Calculated properties

r2SCAN+rVV10 gives a slab model of the orthorhombic Pca21 HfO$_{2}$ (101) surface (free-standing, 8 cation layers) (polar axis c, with 2 × (O replaced by 2 F) on each face per 36 Å² cell) (remark: not checked against measurements; it may have no barrier to the lower form; only metastable) an avg. bond length (cation layer no. 1 from the +P surface) of 2.027 Å, an avg. bond length (cation layer no. 2 from the +P surface) of 2.119 Å, an avg. bond length (cation layer no. 3 from the +P surface) of 2.116 Å, an avg. bond length (cation layer no. 4 from the +P surface) of 2.122 Å, an avg. bond length (cation layer no. 5 from the +P surface) of 2.115 Å and an avg. bond length (cation layer no. 6 from the +P surface) of 2.110 Å.